{"formula": "single adatom of Cu at a step of type A (square microfacet) on Hf(0001)", "xc": "RPBE", "remark": "the slab's magnetism may be an artefact", "adatom energy at the step bottom relative to the terrace [eV]": -0.363}
{"formula": "zinc-blende GeSi", "case": "B–F defect pair (B_Ge–F_i), an ordered alloy, charge -1, spin 1/2, about Cs symmetry, nucleus: B with 4 Si at 2.02 to 2.09 Å, part of the defect, 4.92 Å from the atom with the most spin", "xc": "DD-PBE0 on HSE06 geometries", "remark": "this charge is never the stable one; probably depends on the cell's size", "a_iso(¹¹B) [MHz]": -0.09, "dipolar hyperfine coupling T of ¹¹B (A∥ = a_iso + 2T) [MHz]": 0.18, "nuclear quadrupole coupling constant of ¹¹B [MHz]": -0.39, "net unpaired spin inside the atomic Voronoi polyhedron [electrons]": 0.001}
{"formula": "Al2Au", "sg": "Fm-3m, no. 225", "case": "migration of the Br interstitial", "xc": "r²SCAN+rVV10 + harmonic transition-state theory on rescaled r²SCAN geometries and vibrations", "remark": "not checked against measurements; the lowest interstitial has a host atom off its site, which may take a high barrier to reach; in the undisturbed crystal it would dissolve less, bind to vacancies much more strongly and perhaps move faster; the barrier differs much at the rougher settings that chose the path; most of the impurity would be trapped at vacancies, so a measured diffusivity would be lower; reaching this path from the most stable site may cost more", "log₁₀ D (D in m²/s) at 100 °C": -17.5, "log₁₀ D (D in m²/s) at 400 °C": -13.0, "log₁₀ D (D in m²/s) at 800 °C": -10.9, "diffusion activation energy Q (from the slope of the Arrhenius plot at 400 °C) [eV]": 0.75, "log10 D_0 (D_0 in m²/s, T = 400 °C)": -7.3}
{"formula": "CTa", "sg": "Fm-3m, no. 225", "case": "Ca diffusion via vacancies, on Ta's site, paired with a vacancy of Ta", "xc": "RPBE on r²SCAN geometries", "remark": "not checked against measurements", "E_b(solute–vacancy), with E_b > 0 for attraction [eV]": -0.11}
{"formula": "amorphous InGaZnO_x (In/Ga/Zn molar ratio 1/3/2)", "case": "O atom (bonded to 2 Ga and 2 Zn at 1.91 to 2.12 Å), defect-free, quenched sample 6", "xc": "HSE06 on r²SCAN geometries", "remark": "such values missed their lab check; a learned potential made the glass; the sign means little, as η is near 1", "C_Q (e²qQ/h) of ¹⁷O [MHz]": 3.10}
{"formula": "clean rutile GeO2(110) slab", "case": "ordered monolayer of the sulfonic acid C18H38O3S (R-SO3H → RSO3* + H*, R = octadecyl, H* on a surface anion), 4.2 molecules per nm², 3 per cell", "xc": "optB88-vdW on rev-vdW-DF2 geometries", "remark": "this kind of calculation missed its lab check; sensitive to the slab's thickness; such changes were mostly too negative; not every molecule is bonded to the surface; protons moved, so the layer isn't quite the equation's product", "change in work function after coating, taken as the vacuum-level step with band bending neglected [eV]": -2.22}
{"formula": "gas-phase protolysis MoHCp(CO)3 + N2H4 → Mo(NH2NH)Cp(CO)3 + H2", "xc": "transition-state theory with Eckart tunneling on PW6B95-D3(BJ)//ωB97X-D3(BJ)", "remark": "the same calculation in ωB97M-V missed its lab check on rates; part of the path wasn't followed, so the barrier may be higher", "log10(k_∞/cm³ molecule⁻¹ s⁻¹) at 100 °C": -47.4, "log10(k_∞/cm³ molecule⁻¹ s⁻¹) at 200 °C": -40.3, "log10(k_∞/cm³ molecule⁻¹ s⁻¹) at 300 °C": -35.7, "log10(k_∞/cm³ molecule⁻¹ s⁻¹) at 400 °C": -32.3}
{"formula": "wurtzite GaN", "case": "Li–Sn defect pair (Li_Ga–Sn_Ga), charge -1, Cs symmetry, local vibrational mode: the 4th highest of 9, in a phonon gap", "xc": "DFT (r2SCAN)", "kinetic energy distribution (KED) fraction for the Li atom in the defect": 0.53, "mode kinetic energy fraction on N at 2.00 Å from the defect Li atom (higher value of 2 such neighbors)": 0.17, "proportion of the vibrational mode's kinetic energy carried by an N neighbour 2.00 Å away from the Li of the defect (lesser share of 2 such neighbours)": 0.11, "fraction of the mode's kinetic energy on one N atom 2.04 Å from the defect Li atom": 0.05, "angle of the mode eigenvector to the crystallographic c axis at the defect's lithium atom [deg]": 65}
{"formula": "bare Ta(110)", "case": "reaction WCl4* → WCl3* + Cl* (further dissociation; following WCl5 → WCl4* + Cl*; the grafted W is bonded to four Ta of the surface), 1.23 nm² cell", "xc": "r²SCAN+rVV10", "remark": "the starting surface has a lower form", "ZPE correction to E_a [eV]": -0.01}
{"formula": "Si", "sg": "Fd-3m, no. 227", "case": "Si-site Te at a full 60° dislocation, Burgers vector 1/2⟨110⟩, line along ⟨110⟩, glide plane (111), core structure: glide set, with a 5/7 ring and its core atoms paired along the line, one defect per 15.4 Å of line", "xc": "DFT (r2SCAN)", "Te nearest-neighbour distance at the dislocation core (q = +1) [Å]": 2.62, "net atomic charge of Te at the dislocation core from Löwdin population analysis, charge state +1 [e]": 0.27, "Hirshfeld magnetic moment of Te at the dislocation core in charge state +1 [μB]": 0.06, "distance of the lowest-energy site from the dislocation core centre, charge state +1 [Å]": 3.7, "excess Voronoi cell volume in the defect-free core at its preferred segregation site (charge state +1) [%]": 13.2}
{"formula": "4H-CSi", "sg": "P6_3mc, no. 186", "case": "As–Cl defect pair (As_Si–Cl_C), 4H polytype, charge +1, spin 1/2, on the hexagonal site of C and the hexagonal site of Si, about Cs symmetry, nucleus: Si with 3 C at 1.83 Å and 1 Cl at 2.45 Å, with the most spin", "xc": "r²SCAN on HSE06 geometries", "net unpaired spin inside the atomic Voronoi polyhedron [electrons]": 0.302}
{"formula": "adsorbate-free Al(111) surface", "case": "ordered monolayer of the phosphonic acid C8H19O3P (R-PO(OH)2 → RPO3* + H2, R = octyl), 4.84 molecules per nm², 1 per cell", "xc": "rev-vdW-DF2", "remark": "not checked against measurements", "bare-substrate work function [eV]": 4.32}
{"formula": "monoclinic HfO2", "case": "Ag dopant on a Hf site (Ag_Hf), charge -2, spin 1/2, about C1 symmetry, nucleus: O with 2 Hf at 1.99 to 2.06 Å and 1 Ag at 2.06 Å, 2.06 Å from the atom with the most spin", "xc": "r²SCAN on HSE06 geometries", "¹⁷O quadrupole coupling constant [MHz]": -3.00, "net unpaired spin inside the atomic Voronoi polyhedron [electrons]": 0.144}
{"formula": "H at the Σ3 (112)[1-10] symmetric tilt grain boundary in fcc Ir", "case": "interstitial, 5.52 solute atoms per nm²", "xc": "PBEsol with spin–orbit coupling + Landauer transport", "remark": "the same calculation in r2SCAN missed its lab check on pure metals' clean boundaries; may not be converged", "change in specific resistance relative to the clean grain boundary [fΩ m²]": -0.050, "resistance-area product [fΩ m²]": 0.552, "mean electron reflection probability [%]": 51.2, "specific Landauer conductance (per unit area) [×10¹⁵ S/m²]": 0.9284}
{"formula": "InGaZnO4 (space group R3m) doped with 1.4×10²¹ cm⁻³ Ce on 11.1% of the Zn sites", "case": "crystal with Ga and Zn in separate layers, periodic array of neutral dopants, at the undoped r2SCAN lattice, no spin-orbit coupling", "xc": "LAK on r²SCAN geometries", "remark": "the same calculation in HSE06 missed its lab check", "cc component of the optical mass tensor for undoped host bands rigidly filled to the same electron density [m_0]": 0.518, "m_opt,⊥c (undoped host, RBA, matched electron concentration) [m_0]": 0.444}
{"formula": "Zn on Ni's site in amorphous Ni60Nb40", "case": "mean over sites", "xc": "RPBE on r²SCAN geometries", "remark": "the same calculation in r2SCAN missed its lab check; a learned potential made the glass; only 2 sites gave a value; sites were chosen for an easy hop of the host's atom", "vacancy-hop activation energy relative to Ni self-diffusion (migration barrier difference minus binding energy) [eV]": -0.28}
{"formula": "Ge(111), with one H on each top Ge atom", "case": "etch step (*Ge)GeHCl2 → *GeCl + GeHCl(g) (GeHCl leaving), 1.25 nm² cell", "xc": "transition-state theory on HSE06-D3(BJ)//r²SCAN+rVV10", "remark": "r2SCAN+rVV10 missed its lab check on barriers; a lower path may exist; the products lie above the transition state; the saddle may be that of another motion; this method's largest rise lies between other states", "common logarithm of the barrier-crossing rate coefficient in s⁻¹ at 25 °C": -9.3, "common logarithm of the barrier-crossing rate coefficient in s⁻¹ at 250 °C": 0.7, "common logarithm of the barrier-crossing rate coefficient in s⁻¹ at 600 °C": 6.0}
{"formula": "amorphous In-Zn mixed oxide with a molar In-to-Zn ratio of 1:2", "case": "O atom (of a hydroxyl; neighbours Zn at 2.00 Å (which has 4 O), Zn at 2.03 Å (4 O), Zn at 2.13 Å (4 O); H at 0.970 Å; 0.97 Å from the defect) at interstitial H (charge -1; as a hydroxyl; nearest metals Zn at 2.3 Å, In at 2.4 Å, Zn at 2.5 Å, Zn at 2.6 Å and In at 3.1 Å)", "xc": "DFT (r2SCAN)", "remark": "such values missed their lab check; a learned potential made the glass; it may ionize in a larger cell; metals trap two of the electrons, and in HSE06 such forms are almost never as stable as charge +1; includes a lasting rearrangement of the glass", "C_Q (e²qQ/h) of ¹⁷O [MHz]": -6.30, "quadrupole asymmetry parameter η": 0.33}
{"formula": "the reaction TaH3Cp2(g) + 2 SiH3CH3(g) → TaSi2(s) + 2 CpH(g) + 2/3 CH3CCH(g) + 31/6 H2(g)", "xc": "rev-vdW-DF2", "remark": "this method missed its lab check, putting depositions too far uphill", "reaction energy (electronic) [eV]": 2.06, "reaction free energy at 200 °C with each gas at 1 bar [eV]": -1.15, "reaction free energy at 300 °C with each gas at 1 bar [eV]": -1.74, "reaction free energy at 400 °C with each gas at 1 bar [eV]": -2.33}
{"formula": "bilayer of α-In2Se3-type Al2Se3 (fourfold side down) on α-In2Se3-type Al2Se3 (fourfold side up) sliding from AcBbA BaAcB to AcBbA CbBaC stacking", "case": "sites lettered from the bottom, anions in capitals", "xc": "r²SCAN+rVV10", "remark": "not checked against measurements; a change to the β form may be easier than sliding", "sliding barrier (out of AcBbA CbBaC stacking) [meV per unit cell]": 13.35, "sliding barrier per area (out of AcBbA CbBaC stacking) [meV/Å²]": 1.097, "sliding barrier (out of AcBbA BaAcB stacking) [meV per unit cell]": 12.66}
{"formula": "a free-standing (100) film of 6 cation layers cut from body-centred tetragonal (P42/mnm) AlN", "case": "indexed on a 5.3 × 5.3 × 3.1 Å cell, 2×1 cell, with 2 H2O taken up on each face per 33 Å² cell", "xc": "one-shot HSE06 on r²SCAN+rVV10 orbitals and geometries", "remark": "this method missed its lab check; sensitive to the arrangement of H; the k-mesh can miss a band edge", "IP (bulk VBM, average of both sides) [eV]": 7.16}
{"formula": "NH2/NH-terminated β-Si3N4(0001) (6.0 and 6.0 nm⁻², respectively)", "case": "reaction N-Ta(NH2)2(NMe2)2* + NH3 → N-Ta(NH2)3(NMe2)* + HNMe2 (co-reactant's ligand exchange; following N-H* + Ta(NMe2)5 → N-Ta(NMe2)4* + HNMe2 and then N-Ta(NMe2)4* + NH3 → N-Ta(NH2)(NMe2)3* + HNMe2 and then N-Ta(NH2)(NMe2)3* + NH3 → N-Ta(NH2)2(NMe2)2* + HNMe2; the grafted Ta is bonded to one NH of the surface), 1.50 nm² cell", "xc": "r²SCAN+rVV10", "ε_HOMO of the product slab relative to the vacuum level after removal of any volatile product [eV]": -4.30, "E_LUMO − E_vac of the slab after reaction, with any gaseous byproduct removed [eV]": -1.08, "change in outward dipole moment per cell from the pre-reaction to the post-reaction surface (any gaseous product removed) [e Å]": 0.06}
{"formula": "α-cristobalite SiO2(101) slab with single (Q3) silanols at a coverage of 4.9 nm⁻²", "case": "surface O atom (bonded to H and Si, and to V of the adsorbate; donating an H bond to O; 0.1 Å below the adsorbate-free surface's top heavy atom) beside the adsorbed product of the step O-H* + VCl4 → O-VCl3* + HCl, coverage 0.61 per nm²", "xc": "r²SCAN+rVV10", "remark": "the product may have lower forms", "bond length d(O-H) [Å]": 0.97, "bond length d(O-Si) [Å]": 1.66, "O–V(ads) bond length [Å]": 2.26, "H···O distance of the donated hydrogen bond [Å]": 2.24}
{"formula": "bare rutile TiO2(110)", "case": "surface O atom (bonded to H and 2 Ti; level with the adsorbate-free surface's top heavy atom) beside reacted hexafluoroacetylacetone (enol) (split into C5HF6O2 (on Ti) and H (on O)), coverage 0.87 per nm²", "xc": "HSE06 ΔSCF on r²SCAN+rVV10 geometries", "remark": "its lab check passed, but had no case like this; other products may be lower", "BE(O 1s) relative to E_vac of the surface prior to adsorption (single-line experimental calibration) [eV]": 537.38, "O 1s binding energy shift relative to the substrate peak [eV]": 1.24}